Computed values

compound & symmetry & method & result \\
\hline
Sr$_{2}$OsO$_{5}$ & Pnma, #62 & HSE06 & largest unsigned sphere-projected magnetic moment among osmium sites 0.80 μB; largest unsigned sphere-projected magnetic moment among oxygen sites 0.23 μB \\
CsCrF4 & P-62m & HSE06 & largest unsigned sphere-projected magnetic moment among chromium sites 2.37 μB \\
CuFeAu2O6 & C2/c & HSE06 & largest unsigned sphere-projected magnetic moment among iron sites 3.92 μB; largest unsigned sphere-projected magnetic moment among copper sites 0.99 μB; largest unsigned sphere-projected magnetic moment among oxygen sites 0.12 μB \\
tetragonal Rb2RhCl2F4 & I4/mmm, tetragonal & HSE06 & largest unsigned sphere-projected magnetic moment among rhodium sites 0.64 μB \\
GaMo4Se8 & Imm2 & HSE06 & largest unsigned sphere-projected magnetic moment among molybdenum sites 0.23 μB \\
triclinic AgTiMoO6 & P1, triclinic & HSE06 & largest unsigned sphere-projected magnetic moment among silver sites 0.52 μB \\
CuU$_{3}$O$_{10}$ & P$\bar{1}$, #2 & HSE06 & largest unsigned sphere-projected magnetic moment among copper sites 0.76 μB \\
Cu$_{2}$NiAsO$_{6}$ & C2/c, #15 & HSE06 & largest unsigned sphere-projected magnetic moment among nickel sites 0.93 μB; largest unsigned sphere-projected magnetic moment among copper sites 0.74 μB \\
CsCrBr3 & C2/c & HSE06 & largest unsigned sphere-projected magnetic moment among chromium sites 3.55 μB \\
K$_{2}$NaNbOF$_{5}$ & I4mm, #107 & HSE06 & largest unsigned sphere-projected magnetic moment among niobium sites 0.39 μB \\
LiV$_{2}$F$_{10}$·2H$_{2}$O & P1, #1 & HSE06 & largest unsigned sphere-projected magnetic moment among vanadium sites 0.76 μB \\
ScNiRhSn & F$\bar{4}$3m, #216 & HSE06 & largest unsigned sphere-projected magnetic moment among nickel sites 0.83 μB \\